First-principles data

A Si atom (bonded to 4 C at 1.73 to 1.95 Å; 2.8 Å from the defect's centre; 3.7 Å into the 4H-SiC from the interface at the Si face (0001) of 4H-SiC) at a Si vacancy (charge +2; 5.8 Å into the 4H-SiC from the interface at the Si face (0001) of 4H-SiC) in a stack of SiO2 on 4H-SiC(0001) and (000-1) was studied in PBEsol ΔSCF on HSE06 geometries (remark: atoms' shifts narrowly missed their lab check; one small model of the interface; atoms move off their sites; the frozen core made Si's shifts 12% too large in test molecules), where its Si 2p binding energy minus its average over interior sites of the 4H-SiC without the defect equals 0.29 eV, its Si 2p ΔBE (initial-state part, ref. mean BE inside 4H-SiC without the defect) equals 0.37 eV and its final-state shift ΔE_final(Si 2p) vs. the mean line inside defect-free 4H-SiC equals -0.08 eV. A Si atom (bonded to 1 H at 1.67 Å, 1 O at 1.70 Å, 2 Si at 2.31 to 2.32 Å and 1 Ge at 2.36 Å; bonded to the added H; 2.5 Å into the Si0.5Ge0.5 from the interface) at interstitial H (charge -1; 3.3 Å into the Si0.5Ge0.5 from the interface) in a stack of SiO2/strained-Si0.5Ge0.5(001) (in-plane lattice constant of Si) was studied in HSE06 ΔSCF (remark: atoms' shifts narrowly missed their lab check; one small model of the interface; the alloy is an ordered stand-in; the frozen core made Si's shifts 12% too large in test molecules), where its XPS binding-energy shift of Si 2p from the same atom's defect-free value equals -1.00 eV. Within PBEsol ΔSCF on HSE06 geometries, a Si atom (bonded to 3 Si at 2.36 to 2.40 Å; 2.1 Å from the defect's centre; 3.4 Å into the Si from the interface) at a Si vacancy (charge 0; 2.1 Å into the Si from the interface) in a stack of SiO2 on Si(001) under 1.5% biaxial tension (remark: atoms' shifts narrowly missed their lab check; one small model of the interface; atoms move off their sites; the frozen core made Si's shifts 12% too large in test molecules) is found to have a Si 2p binding energy minus its mean over interior atoms of the silicon without the defect of -0.35 eV, an initial-state term of the Si 2p XPS chemical shift, measured from the mean peak position within the Si layer of the defect-free model of -0.29 eV and a contribution of final-state effects to ΔEB(Si 2p), measured from the mean EB inside the Si without the defect of -0.06 eV. Within HSE06 ΔSCF, a Si atom (bonded to 3 O at 1.58 to 1.62 Å and 1 F at 1.70 Å; bonded to the added F; 0.2 Å into the amorphous Al2O3 from the interface) at an O vacancy with added 2 F (charge 0; 0.2 Å into the amorphous Al2O3 from the interface) in a stack of amorphous Al2O3 on an amorphous SiO2 substrate (remark: atoms' shifts narrowly missed their lab check; one small model of the interface; the frozen core made Si's shifts 12% too large in test molecules) is found to have a XPS binding-energy shift of Si 2p from the same atom's defect-free value of 1.36 eV. Within r2SCAN ΔSCF on HSE06 geometries, a Si atom (bonded to 3 O at 1.63 to 1.70 Å and 1 Si at 2.40 Å; 1.3 Å from the defect's centre; 0.7 Å into the amorphous SiO2 from the interface) at an O vacancy (charge 0; 1.9 Å into the amorphous SiO2 from the interface) in a stack of orthorhombic Hf0.5Zr0.5O2(100) on amorphous SiO2 (remark: atoms' shifts narrowly missed their lab check; one small model of the interface; the alloy is an ordered stand-in; the frozen core made Si's shifts 12% too large in test molecules) is found to have a XPS binding-energy shift of Si 2p from the same atom's defect-free value of -0.53 eV. The N_C-N_C complex in 4H-silicon carbide (4H polytype, charge 0, on the C site with 4 Si at 1.89 Å and the C site with 4 Si at 1.88 to 1.90 Å, atom: Si with 2 C at 1.84 Å, 1 N at 1.86 Å and 3 Si at 2.40 to 2.58 Å, 1.9 Å from the defect) was studied in PBEsol ΔSCF on r2SCAN geometries (remark: such values missed their lab check; the frozen core may make Si's shifts 10 to 20% too large), where its ΔEB(Si 2p) relative to the same site in the perfect lattice equals -0.27 eV and its Si 2p core-level binding energy shift relative to the average over Si sites in the perfect crystal equals -0.29 eV. A Si atom (bonded to 4 N at 1.68 to 1.79 Å; 2.3 Å from the defect's centre; 1.0 Å into the amorphous Si3N4 from the interface) at interstitial H (charge +1; 0.4 Å into the Si from the interface) in a stack of Si3N4 on Si(001) was studied in r2SCAN ΔSCF on HSE06 geometries (remark: atoms' shifts narrowly missed their lab check; one small model of the interface; the frozen core made Si's shifts 12% too large in test molecules; includes this model's interface dipole), where its Si 2p binding energy minus its mean over interior atoms of the silicon without the defect equals 2.87 eV. A Si atom (bonded to 1 O at 1.64 Å and 3 N at 1.75 to 1.80 Å; bonded to the added O; 1.0 Å into the amorphous Si3N4 from the interface at the N face (000-1) of GaN) at a Si dangling bond (backed by three N) with added OH (charge 0; 1.4 Å into the amorphous Si3N4 from the interface at the N face (000-1) of GaN) in a stack of Si3N4 on the polar planes of GaN was studied in PBEsol ΔSCF on HSE06 geometries (remark: atoms' shifts narrowly missed their lab check; one small model of the interface; the frozen core made Si's shifts 12% too large in test molecules), where its ΔEB(Si 2p) referenced to the average line position inside the a-Si3N4 layer without the defect equals 0.23 eV, its Si 2p ΔBE (initial-state part, ref. mean BE inside a-Si3N4 without the defect) equals 0.15 eV and its screening contribution to the Si 2p binding-energy shift with respect to the average inside the a-Si3N4 without the defect equals 0.08 eV.